Calculated properties

| crystal | case | method | remark | result |
|---|---|---|---|---|
| Ge(100) (2×1) surface with two H per dimer, one on each dimer atom | reaction Ge-H* + TiCl4 → Ge-TiCl3* + HCl (ligand exchange on a hydrogen-ended surface), A = 1.28 nm² per surface cell | r²SCAN+rVV10 | not checked against measurements | transition-state energy relative to the adsorbed state 1.31 eV; TS energy vs. separated reactants 0.88 eV; reverse barrier from the adsorbed products 0.28 eV; overall energy barrier including desorption (largest rise from any state to a later one) 1.31 eV |
| fluorinated β-Ga$_{2}$O$_{3}$(010) with 11.6×10¹⁴ F/cm² | ligand transfer F* + TiCl4 → Cl* + TiFCl3, which hands Cl to a top Ga atom (originally bonded to 3 F and 2 O; already with 1 Cl in place of as many F), surface area of 1.37 nm² per cell | r²SCAN+rVV10 | this method missed its lab check on barriers; a higher saddle may lie on the way; a lower path may exist; the surface is metastable, as it has a lower form | ΔE‡ relative to the adsorbed state 0.63 eV; E$_{TS}$ relative to the separated reactants -0.63 eV; reverse barrier from the adsorbed products 0.79 eV |